Relaxed structures from a DFT study of these cases:
- a regular Ge-Ge bond with added 2 H near the interface of nitrided GeO2 on Ge(001)
- a regular Ge-Ge bond near the interface of nitrided GeO2 on Ge(001)

They can include metastable forms and reference structures, such as a clean host or a free molecule. Learned potentials proposed many of the starting structures, and made any amorphous part.

A periodic cell (Ge125H6N8O56), relaxed in r2SCAN:
195
Lattice="11.3532 0 0 0 11.3532 0 0.4159 -0.037 28.0251" pbc="T T T"
O 5.438 0.074 0.158
O 5.639 5.426 0.226
O 0.054 6.772 0.373
Ge 10.398 4.032 0.602
Ge 6.922 6.574 0.747
Ge 4.512 10.057 0.832
Ge 1.199 0.931 0.925
Ge 4.416 4.403 1.034
Ge 10.685 10.595 1.018
Ge 7.513 1.783 1.195
Ge 1.593 7.279 1.159
H 8.547 2.907 1.41
Ge 8.786 5.505 2.008
Ge 5.88 8.433 2.105
Ge 8.775 0.037 2.314
Ge 0.169 2.703 2.286
Ge 2.965 11.274 2.303
Ge 5.735 2.841 2.4
Ge 2.923 5.686 2.426
Ge 0.223 8.795 2.422
Ge 10.094 7.09 3.517
Ge 7.319 9.852 3.573
Ge 4.363 1.362 3.727
Ge 1.552 4.153 3.719
Ge 7.304 4.291 3.66
Ge 4.429 7.154 3.691
Ge 10.097 1.436 3.814
Ge 1.655 10.001 3.919
Ge 0.134 5.664 5.03
Ge 8.702 8.462 5.046
Ge 5.877 11.283 5.035
Ge 8.666 2.879 5.145
Ge 5.89 5.73 5.076
Ge 0.181 0.062 5.23
Ge 2.985 2.797 5.162
Ge 3.061 8.51 5.204
Ge 7.265 1.382 6.49
Ge 4.456 4.26 6.482
Ge 10.098 4.294 6.535
Ge 1.586 7.037 6.5
Ge 7.276 7.123 6.533
Ge 10.113 9.898 6.513
Ge 1.585 1.446 6.641
Ge 4.486 9.937 6.564
Ge 5.847 2.814 7.898
Ge 3.023 5.648 7.933
Ge 8.688 5.704 7.938
Ge 0.187 8.477 7.915
Ge 8.693 11.335 7.926
Ge 0.151 2.881 7.991
Ge 5.872 8.515 7.987
Ge 3.033 11.339 7.962
Ge 4.437 1.415 9.349
Ge 7.259 4.259 9.305
Ge 1.619 9.878 9.347
Ge 10.09 1.419 9.384
Ge 1.605 4.258 9.39
Ge 4.427 7.077 9.385
Ge 10.118 7.101 9.355
Ge 7.296 9.941 9.377
Ge 0.193 11.299 10.738
Ge 5.856 0.007 10.756
Ge 3.019 2.804 10.775
Ge 8.644 2.885 10.763
Ge 5.863 5.639 10.773
Ge 0.185 5.7 10.771
Ge 3.016 8.491 10.831
Ge 8.709 8.511 10.775
Ge 1.623 1.333 12.163
Ge 7.198 1.481 12.165
Ge 4.442 4.208 12.19
Ge 10.075 4.325 12.167
Ge 7.294 7.081 12.179
Ge 4.492 9.93 12.208
Ge 10.139 9.902 12.191
Ge 1.574 7.064 12.253
Ge 8.675 0.063 13.444
Ge 11.476 2.788 13.422
Ge 3.03 5.591 13.594
Ge 5.907 8.482 13.619
Ge 3.089 11.329 13.648
Ge 5.775 2.804 13.71
Ge 8.702 5.758 13.684
Ge 11.489 8.462 13.694
Ge 10.05 1.457 14.872
Ge 1.529 4.091 14.86
Ge 7.358 10.025 14.911
Ge 7.287 4.242 15.001
Ge 4.452 7.036 14.987
Ge 1.658 9.884 15.003
Ge 4.392 1.361 15.254
Ge 10.005 7.199 15.289
Ge 11.571 0.085 16.156
Ge 0.352 5.693 16.24
Ge 8.73 2.869 16.353
Ge 5.998 5.778 16.394
Ge 2.777 8.129 16.363
Ge 2.529 2.536 16.509
Ge 9.068 9.259 16.495
Ge 5.987 11.266 16.512
O 1.697 6.764 16.591
O 7.155 7.073 16.852
N 1.228 1.323 17.199
H 9.661 3.712 17.215
N 10.465 10.31 17.183
O 4.969 10.179 17.495
Ge 7.244 1.594 17.785
O 11.528 4.766 17.773
N 2.954 3.598 18.013
O 5.392 5.243 17.977
O 5.706 2.456 18.099
O 3.222 8.199 18.069
N 8.089 9.377 18.089
Ge 7.33 7.763 18.471
Ge 4.688 3.771 18.614
Ge 4.578 9.018 18.75
Ge 1.563 0.634 18.844
Ge 1.538 4.428 18.844
Ge 11.11 9.616 18.779
O 1.392 10.237 18.795
O 11.249 7.876 18.862
O 5.775 7.846 19.23
O 3.215 0.952 19.298
N 8.215 1.124 19.322
O 8.447 6.747 19.303
Ge 8.429 10.613 19.462
O 1.906 5.956 19.597
O 8.632 3.992 19.804
O 10.024 10.165 20.058
O 0.444 0.918 20.151
O 0.874 3.587 20.216
Ge 0.531 6.88 20.164
O 4.138 9.702 20.286
O 4.766 3.785 20.367
Ge 8.899 5.588 20.501
O 7.132 10.109 20.505
Ge 3.911 0.017 20.611
Ge 8.464 2.433 20.643
O 5.401 0.872 20.876
O 10.583 5.919 20.862
Ge 11.623 2.299 21.189
Ge 5.385 2.537 21.44
O 1.263 7.866 21.396
O 9.925 2.325 21.631
O 7.099 2.728 21.75
O 2.892 0.09 22.016
O 7.931 5.721 21.953
Ge 7.153 9.988 22.242
O 8.156 8.555 22.43
O 1.234 2.268 22.665
O 4.212 2.572 22.769
H 5.761 9.923 22.818
O 8.088 0.004 22.865
Ge 2.794 1.534 23.005
Ge 7.589 7.04 23.045
Ge 1.568 7.506 23.066
O 5.858 7.197 23.24
O 1.597 5.744 23.375
O 3.151 8.121 23.519
O 11.6 8.426 23.772
Ge 4.508 7.334 24.319
O 8.491 6.855 24.507
Ge 8.416 0.113 24.584
O 2.93 0.914 24.628
Ge 2.444 5.206 24.845
O 4.125 5.682 24.759
O 9.171 1.64 24.975
Ge 10.973 9.468 25.018
O 9.309 9.996 24.958
O 0.407 11.032 25.186
O 2.502 3.521 25.311
O 6.819 -0.034 25.36
O 4.918 8.274 25.738
Ge 1.986 0.041 25.825
N 8.002 4.247 25.872
H 6.999 4.162 25.994
Ge 8.609 5.934 25.963
O 1.727 6.324 25.982
O 4.97 1.995 26.174
O 10.325 5.673 26.239
O 2.549 9.778 26.188
Ge 8.833 2.7 26.359
O 11.067 8.45 26.435
Ge 3.354 2.59 26.595
Ge 6.253 0.922 26.723
Ge 11.569 6.803 26.677
Ge 3.869 8.929 26.998
N 2.215 1.244 27.183
O 7.949 7.022 27.178
O 10.28 2.877 27.311
N 7.666 1.792 27.4
H 10.607 10.158 27.67
O 3.632 3.746 27.884
H 0.697 4.536 27.92
O 3.166 7.586 27.892

A periodic cell (Ge125H6N8O56, charge +1, net moment 1 μB), relaxed in r2SCAN:
195
Lattice="11.3532 0 0 0 11.3532 0 0.4159 -0.037 28.0251" pbc="T T T"
Ge 11.149 4.033 0.12
O 11.324 5.999 0.094
O 5.514 11.342 0.119
O 5.706 5.421 0.175
Ge 1.262 0.901 0.85
Ge 7.056 6.43 0.79
Ge 4.562 9.977 0.772
Ge 10.666 10.597 0.919
Ge 4.495 4.362 0.957
Ge 1.458 7.01 1.026
Ge 7.621 1.884 1.202
H 8.649 3.023 1.396
Ge 5.966 8.399 2.066
Ge 0.268 2.788 2.2
Ge 0.078 8.638 2.215
Ge 8.797 0.063 2.273
Ge 8.735 5.399 2.276
Ge 2.996 11.208 2.253
Ge 5.767 2.829 2.396
Ge 2.979 5.637 2.36
Ge 7.332 9.876 3.548
Ge 10.002 7.087 3.581
Ge 4.443 7.166 3.633
Ge 4.361 1.336 3.681
Ge 10.095 1.513 3.725
Ge 1.6 4.188 3.719
Ge 1.585 9.87 3.73
Ge 7.192 4.279 3.799
Ge 0.134 5.684 5.027
Ge 5.873 11.284 5.018
Ge 0.185 0.037 5.087
Ge 2.994 2.772 5.144
Ge 5.794 5.743 5.137
Ge 3.026 8.498 5.132
Ge 8.675 8.519 5.085
Ge 8.65 2.867 5.166
Ge 7.26 1.361 6.496
Ge 4.407 4.252 6.516
Ge 10.098 4.291 6.521
Ge 1.589 7.043 6.492
Ge 7.25 7.133 6.531
Ge 4.459 9.924 6.512
Ge 10.112 9.947 6.491
Ge 1.572 1.395 6.57
Ge 5.843 2.815 7.896
Ge 8.682 5.708 7.924
Ge 0.185 8.503 7.888
Ge 3.025 11.329 7.934
Ge 8.686 11.339 7.939
Ge 0.148 2.847 7.951
Ge 2.987 5.648 7.956
Ge 5.837 8.52 7.976
Ge 4.426 1.41 9.33
Ge 7.255 4.264 9.298
Ge 10.114 7.116 9.331
Ge 1.617 9.883 9.337
Ge 10.082 1.426 9.383
Ge 1.576 4.238 9.379
Ge 4.412 7.076 9.386
Ge 7.277 9.936 9.365
Ge 5.846 0.01 10.748
Ge 0.188 11.303 10.731
Ge 3.012 2.802 10.764
Ge 8.641 2.897 10.762
Ge 5.857 5.643 10.771
Ge 0.17 5.701 10.757
Ge 3.006 8.496 10.832
Ge 8.696 8.509 10.762
Ge 1.619 1.336 12.157
Ge 7.191 1.486 12.157
Ge 4.433 4.211 12.183
Ge 10.065 4.338 12.168
Ge 1.569 7.061 12.248
Ge 7.291 7.082 12.178
Ge 4.486 9.936 12.205
Ge 10.129 9.901 12.177
Ge 8.673 0.066 13.435
Ge 11.475 2.799 13.414
Ge 3.083 -0.017 13.646
Ge 3.031 5.596 13.602
Ge 5.907 8.491 13.615
Ge 5.77 2.811 13.704
Ge 8.697 5.766 13.691
Ge 11.476 8.461 13.686
Ge 10.048 1.464 14.858
Ge 1.519 4.1 14.861
Ge 7.353 10.037 14.909
Ge 7.284 4.246 14.999
Ge 4.464 7.048 14.994
Ge 1.645 9.889 14.988
Ge 4.385 1.376 15.249
Ge 9.994 7.212 15.302
Ge 11.568 0.097 16.149
Ge 8.73 2.869 16.346
Ge 0.338 5.692 16.255
Ge 2.762 8.134 16.346
Ge 6.024 5.794 16.406
Ge 2.527 2.558 16.51
Ge 9.054 9.28 16.512
Ge 5.976 11.278 16.502
O 1.697 6.758 16.563
O 7.225 7.04 16.896
N 1.224 1.339 17.187
H 9.665 3.711 17.205
N 10.461 10.328 17.183
O 4.947 10.176 17.454
Ge 7.246 1.593 17.782
O 11.54 4.775 17.801
N 2.969 3.634 18.003
O 5.409 5.261 17.982
O 5.708 2.467 18.061
O 3.182 8.219 18.055
N 8.073 9.405 18.112
Ge 7.323 7.787 18.497
Ge 4.706 3.784 18.603
Ge 4.548 9.029 18.721
Ge 1.554 0.659 18.836
O 11.218 7.889 18.85
Ge 11.113 9.634 18.775
O 1.392 10.26 18.801
Ge 1.568 4.466 18.86
O 5.744 7.862 19.197
O 3.214 0.974 19.266
N 8.21 1.134 19.33
O 8.396 6.859 19.476
Ge 8.443 10.627 19.492
O 1.894 6.011 19.61
O 8.543 4.027 19.807
O 0.419 0.97 20.124
O 10.047 10.187 20.063
Ge 0.48 6.887 20.154
O 1.019 3.6 20.268
O 4.139 9.719 20.261
O 4.822 3.801 20.355
Ge 8.864 5.594 20.548
Ge 3.916 0.034 20.571
Ge 8.466 2.454 20.637
O 7.231 10.112 20.628
O 5.412 0.879 20.829
O 10.574 5.853 20.823
Ge 11.646 2.336 21.19
Ge 5.406 2.532 21.418
O 1.103 7.892 21.44
O 9.943 2.416 21.607
O 7.117 2.681 21.784
O 2.882 0.113 21.963
O 7.975 5.69 22.066
Ge 7.333 10.003 22.361
O 8.235 8.501 22.58
O 1.23 2.252 22.689
O 4.224 2.578 22.739
O 5.695 7.377 22.926
Ge 2.81 1.538 22.975
Ge 7.421 7.038 23.024
H 5.962 10.076 22.982
O 8.413 11.269 22.984
Ge 1.523 7.416 23.051
O 1.664 5.641 23.232
O 3.051 8.115 23.536
O 11.568 8.138 23.996
Ge 4.491 7.342 24.183
O 3.015 0.848 24.571
O 4.214 5.646 24.557
Ge 8.654 0 24.714
Ge 2.563 5.096 24.665
O 7.637 6.803 24.727
O 0.505 10.916 25.146
O 9.466 1.491 25.162
O 2.683 3.419 25.161
H 7.131 4.002 25.211
Ge 11.107 9.331 25.188
O 9.434 9.841 25.198
O 7.019 11.276 25.404
N 8.087 4.132 25.518
O 10.303 5.833 25.534
O 4.9 8.157 25.687
Ge 2.079 -0.014 25.767
Ge 8.557 5.835 25.821
O 1.786 6.12 25.86
O 5.09 1.879 26.102
O 2.62 9.735 26.158
Ge 8.886 2.723 26.298
Ge 11.572 6.615 26.4
Ge 3.489 2.51 26.494
O 11.356 8.329 26.644
Ge 6.391 0.878 26.733
Ge 3.867 8.797 26.964
N 2.29 1.212 27.109
H 1.32 3.784 27.132
O 10.138 3.469 27.266
O 8.38 6.719 27.329
N 7.758 1.84 27.409
H 10.51 10.348 27.552
O 3.758 3.689 27.773
O 2.999 7.496 27.802

A periodic cell (Ge125H6N8O56, charge +2), relaxed in r2SCAN:
195
Lattice="11.3532 0 0 0 11.3532 0 0.4159 -0.037 28.0251" pbc="T T T"
O 0.25 6.127 0.004
O 5.642 5.443 0.127
O 5.614 0.052 0.175
Ge 6.904 6.564 0.73
Ge 1.189 0.934 0.817
Ge 4.537 10.072 0.772
Ge 4.423 4.408 0.929
Ge 10.637 10.614 0.889
Ge 1.579 7.157 1.012
Ge 9.77 3.817 1.055
Ge 7.367 1.571 1.206
H 8.604 2.731 1.516
Ge 5.871 8.45 2.048
Ge 0.23 2.72 2.237
Ge 0.105 8.687 2.185
Ge 2.938 11.271 2.221
Ge 8.541 5.596 2.261
Ge 8.817 11.341 2.347
Ge 5.697 2.855 2.375
Ge 2.948 5.674 2.374
Ge 10.059 7.1 3.55
Ge 7.294 9.834 3.572
Ge 4.324 1.342 3.69
Ge 1.557 4.186 3.701
Ge 4.439 7.15 3.651
Ge 1.591 9.886 3.734
Ge 10.128 1.444 3.797
Ge 7.195 4.225 3.785
Ge 0.117 5.662 5.028
Ge 5.845 11.277 5.015
Ge 2.958 2.779 5.139
Ge 5.806 5.71 5.123
Ge 3.018 8.49 5.129
Ge 8.671 8.468 5.068
Ge 0.184 11.331 5.145
Ge 8.66 2.833 5.167
Ge 7.237 1.352 6.496
Ge 4.39 4.241 6.51
Ge 10.076 4.284 6.531
Ge 1.57 7.038 6.488
Ge 7.245 7.103 6.534
Ge 4.436 9.92 6.519
Ge 10.092 9.899 6.508
Ge 1.556 1.393 6.585
Ge 5.823 2.805 7.896
Ge 2.977 5.642 7.947
Ge 8.666 5.693 7.94
Ge 0.167 8.475 7.905
Ge 3.011 11.327 7.942
Ge 8.67 11.322 7.931
Ge 0.132 2.843 7.958
Ge 5.828 8.508 7.962
Ge 4.412 1.403 9.34
Ge 7.232 4.253 9.306
Ge 10.101 7.096 9.35
Ge 1.597 9.877 9.341
Ge 10.064 1.415 9.38
Ge 1.567 4.234 9.38
Ge 4.399 7.074 9.383
Ge 7.262 9.924 9.363
Ge 5.835 0 10.747
Ge 0.172 11.299 10.733
Ge 2.998 2.8 10.767
Ge 8.625 2.885 10.762
Ge 5.838 5.64 10.773
Ge 0.164 5.69 10.767
Ge 2.994 8.493 10.831
Ge 8.682 8.504 10.763
Ge 1.602 1.336 12.16
Ge 7.176 1.478 12.159
Ge 4.414 4.212 12.189
Ge 10.054 4.329 12.17
Ge 7.275 7.079 12.18
Ge 4.471 9.935 12.209
Ge 10.112 9.897 12.18
Ge 1.558 7.059 12.255
Ge 8.659 0.064 13.437
Ge 11.461 2.796 13.422
Ge 3.07 -0.012 13.647
Ge 3.017 5.597 13.613
Ge 5.893 8.49 13.617
Ge 5.757 2.81 13.701
Ge 8.688 5.765 13.689
Ge 11.463 8.461 13.687
Ge 10.032 1.462 14.863
Ge 1.495 4.107 14.873
Ge 7.339 10.037 14.911
Ge 7.273 4.247 14.994
Ge 4.453 7.05 15.003
Ge 1.63 9.895 14.987
Ge 4.367 1.388 15.253
Ge 9.982 7.215 15.306
Ge 11.558 0.103 16.153
Ge 8.719 2.876 16.347
Ge 0.322 5.699 16.276
Ge 2.745 8.141 16.343
Ge 6.021 5.795 16.405
Ge 2.512 2.577 16.522
Ge 9.044 9.284 16.511
Ge 5.961 11.288 16.496
O 1.684 6.763 16.573
O 7.236 7.027 16.9
N 1.214 1.348 17.19
H 9.659 3.721 17.201
N 10.45 10.334 17.188
O 4.929 10.202 17.462
Ge 7.229 1.601 17.778
O 11.536 4.808 17.841
N 2.96 3.666 18.013
O 5.423 5.259 17.986
O 5.684 2.457 18.073
O 3.157 8.239 18.054
N 8.06 9.406 18.11
Ge 7.307 7.789 18.493
Ge 4.701 3.792 18.605
Ge 4.53 9.04 18.713
Ge 1.534 0.676 18.842
Ge 11.095 9.653 18.786
O 1.374 10.275 18.828
Ge 1.572 4.504 18.89
O 11.192 7.907 18.879
O 5.722 7.864 19.177
O 3.192 0.995 19.282
N 8.184 1.133 19.331
O 8.365 6.886 19.516
Ge 8.424 10.629 19.486
O 1.872 6.05 19.675
O 8.491 4.022 19.787
O 0.381 1.002 20.111
O 10.025 10.202 20.072
Ge 0.426 6.895 20.179
O 1.063 3.613 20.302
O 4.124 9.72 20.259
O 4.82 3.813 20.359
Ge 8.831 5.578 20.532
Ge 3.9 0.035 20.568
Ge 8.444 2.454 20.632
O 7.218 10.101 20.629
O 5.394 0.877 20.845
O 10.544 5.814 20.807
Ge 11.63 2.359 21.188
Ge 5.392 2.536 21.415
O 0.931 7.902 21.541
O 9.925 2.456 21.599
O 7.103 2.677 21.792
O 2.865 0.107 21.964
O 7.982 5.672 22.075
Ge 7.336 9.995 22.355
O 8.265 8.508 22.597
O 1.202 2.241 22.697
O 4.201 2.591 22.734
O 5.73 7.393 22.907
Ge 2.792 1.543 22.955
Ge 7.453 7.035 23.015
H 5.976 10.066 23
O 8.408 11.277 22.978
Ge 1.53 7.365 23.061
O 1.679 5.6 23.226
O 3.058 8.09 23.49
Ge 4.518 7.354 24.148
O 11.679 7.937 24.303
O 4.268 5.651 24.523
O 3.017 0.86 24.56
Ge 2.626 5.081 24.632
Ge 8.633 0.014 24.701
O 7.681 6.781 24.718
O 0.506 10.914 25.071
O 9.462 1.477 25.197
O 2.664 3.421 25.152
H 7.241 3.988 25.165
O 9.41 9.842 25.187
Ge 11.082 9.366 25.253
O 6.988 11.298 25.388
N 8.14 4.13 25.608
O 10.346 5.796 25.633
O 4.929 8.226 25.62
Ge 2.065 0.007 25.737
Ge 8.592 5.847 25.845
O 1.883 6.1 25.859
O 5.041 1.903 26.157
Ge 11.665 6.755 26.176
O 2.595 9.753 26.153
Ge 8.927 2.703 26.358
Ge 3.424 2.533 26.505
Ge 6.368 0.911 26.704
O 11.319 8.387 26.728
Ge 3.932 8.894 26.909
N 2.228 1.234 27.085
O 10.252 3.323 27.349
O 8.36 6.746 27.337
N 7.744 1.833 27.429
H 10.422 10.408 27.54
O 3.642 3.736 27.773
H 1.134 5.267 27.805
O 3.163 7.57 27.803

A periodic cell (Ge125H6N8O56, charge +2), relaxed in r2SCAN:
195
Lattice="11.3532 0 0 0 11.3532 0 0.4159 -0.037 28.0251" pbc="T T T"
O 5.434 0.096 0.159
O 5.609 5.442 0.219
O 0.042 6.782 0.369
Ge 10.399 4.054 0.556
Ge 6.896 6.589 0.716
Ge 4.495 10.081 0.806
Ge 1.18 0.948 0.903
Ge 4.391 4.41 1.013
Ge 10.664 10.603 0.998
Ge 1.58 7.29 1.143
Ge 7.504 1.801 1.17
H 8.54 2.919 1.404
Ge 8.774 5.518 1.983
Ge 5.855 8.45 2.09
Ge 8.756 0.046 2.302
Ge 0.15 2.722 2.271
Ge 2.95 11.293 2.29
Ge 5.722 2.852 2.385
Ge 2.909 5.698 2.422
Ge 0.2 8.806 2.411
Ge 10.072 7.104 3.493
Ge 7.292 4.302 3.632
Ge 7.299 9.862 3.55
Ge 4.346 1.38 3.708
Ge 1.532 4.167 3.7
Ge 4.416 7.166 3.672
Ge 10.084 1.446 3.789
Ge 1.64 10.011 3.895
Ge 0.114 5.682 5.024
Ge 8.685 8.476 5.039
Ge 5.862 11.296 5.027
Ge 8.656 2.892 5.136
Ge 5.874 5.736 5.07
Ge 0.164 0.07 5.223
Ge 2.967 2.808 5.157
Ge 3.048 8.524 5.197
Ge 7.25 1.398 6.469
Ge 4.435 4.274 6.466
Ge 10.082 4.306 6.521
Ge 1.568 7.056 6.483
Ge 7.261 7.133 6.516
Ge 10.092 9.912 6.498
Ge 1.569 1.455 6.625
Ge 4.474 9.948 6.55
Ge 8.673 -0.003 7.927
Ge 5.831 2.828 7.899
Ge 3.004 5.664 7.933
Ge 8.67 5.714 7.942
Ge 0.168 8.492 7.917
Ge 3.02 -0.005 7.965
Ge 0.133 2.891 7.992
Ge 5.859 8.525 7.989
Ge 4.425 1.428 9.34
Ge 7.238 4.27 9.299
Ge 10.098 7.113 9.348
Ge 1.602 9.893 9.338
Ge 10.07 1.433 9.375
Ge 1.588 4.269 9.379
Ge 4.412 7.088 9.373
Ge 7.28 9.954 9.37
Ge 0.176 11.315 10.747
Ge 5.842 0.019 10.772
Ge 3.005 2.818 10.783
Ge 8.624 2.894 10.779
Ge 0.164 5.708 10.779
Ge 5.844 5.651 10.789
Ge 2.999 8.502 10.836
Ge 8.694 8.525 10.788
Ge 1.608 1.35 12.162
Ge 7.179 1.495 12.176
Ge 4.435 4.208 12.193
Ge 10.05 4.34 12.169
Ge 1.561 7.072 12.245
Ge 7.276 7.093 12.179
Ge 4.473 9.938 12.203
Ge 10.128 9.916 12.192
Ge 11.462 2.806 13.446
Ge 8.664 0.067 13.476
Ge 3.014 5.599 13.611
Ge 5.884 8.492 13.64
Ge 3.072 -0.01 13.661
Ge 5.759 2.813 13.743
Ge 8.675 5.767 13.703
Ge 11.481 8.471 13.71
Ge 10.029 1.481 14.887
Ge 1.524 4.103 14.872
Ge 7.325 10.037 14.923
Ge 7.271 4.253 15.022
Ge 4.431 7.042 14.992
Ge 1.647 9.898 15.005
Ge 4.376 1.362 15.267
Ge 9.982 7.213 15.279
Ge 11.558 0.1 16.184
Ge 0.33 5.705 16.267
Ge 8.709 2.877 16.388
Ge 5.981 5.799 16.425
Ge 2.765 8.151 16.403
Ge 2.511 2.546 16.543
Ge 9.048 9.284 16.526
O 1.641 6.822 16.575
Ge 5.967 11.265 16.555
O 7.112 7.118 16.852
N 1.22 1.326 17.216
H 9.647 3.72 17.242
N 10.457 10.317 17.191
O 4.954 10.129 17.476
Ge 7.221 1.604 17.826
O 11.515 4.766 17.779
N 2.935 3.61 18.034
O 5.363 5.268 17.995
O 5.684 2.489 18.057
O 3.214 8.184 18.1
N 8.08 9.387 18.115
Ge 7.319 7.771 18.491
Ge 4.673 3.787 18.634
Ge 4.569 9.013 18.783
Ge 11.093 9.629 18.806
O 1.377 10.245 18.789
Ge 1.558 0.639 18.87
Ge 1.516 4.435 18.873
O 11.228 7.892 18.871
O 3.222 0.944 19.282
N 8.196 1.136 19.349
O 8.441 6.709 19.253
O 5.77 7.846 19.261
Ge 8.408 10.627 19.497
O 1.884 5.972 19.597
O 8.636 3.988 19.816
O 10.01 10.188 20.078
O 0.447 0.924 20.177
O 0.831 3.596 20.227
Ge 0.514 6.899 20.178
O 4.13 9.72 20.303
O 4.765 3.794 20.379
Ge 8.889 5.594 20.499
O 7.097 10.116 20.511
Ge 3.913 0.039 20.623
Ge 8.457 2.445 20.677
O 5.4 0.9 20.873
O 10.567 5.939 20.87
Ge 11.611 2.304 21.218
O 1.26 7.889 21.395
Ge 5.383 2.555 21.467
O 9.916 2.316 21.659
O 7.094 2.748 21.78
O 7.903 5.737 21.933
O 2.882 0.121 22.015
Ge 7.124 9.991 22.252
O 8.141 8.566 22.417
O 1.23 2.292 22.684
O 4.209 2.591 22.79
H 5.734 9.923 22.83
O 8.062 0.012 22.856
Ge 2.79 1.556 23.019
Ge 7.586 7.05 23.04
Ge 1.563 7.525 23.066
O 5.858 7.203 23.251
O 1.587 5.762 23.374
O 3.146 8.137 23.521
O 11.587 8.431 23.772
Ge 4.5 7.343 24.317
O 8.519 6.86 24.483
Ge 8.4 0.121 24.572
O 2.927 0.921 24.636
Ge 2.432 5.219 24.84
O 4.112 5.696 24.767
O 9.159 1.647 24.959
Ge 10.951 9.476 25.007
O 9.288 10.003 24.95
O 0.384 11.043 25.18
O 2.489 3.53 25.301
O 6.803 -0.024 25.353
O 4.909 8.29 25.735
Ge 1.963 0.047 25.815
H 6.982 4.165 25.916
N 7.99 4.259 25.853
Ge 8.595 5.944 25.944
O 1.712 6.324 25.992
O 4.96 2.016 26.179
O 2.517 9.784 26.195
Ge 8.819 2.713 26.333
O 10.3 5.675 26.282
O 11.042 8.46 26.43
Ge 3.336 2.598 26.579
Ge 6.24 0.935 26.711
Ge 11.551 6.817 26.668
Ge 3.853 8.943 26.979
O 7.913 7.034 27.15
N 2.196 1.253 27.174
O 10.263 2.889 27.296
N 7.657 1.807 27.384
H 10.575 10.158 27.657
O 3.6 3.745 27.887
H 0.715 4.537 27.889
O 3.169 7.605 27.901
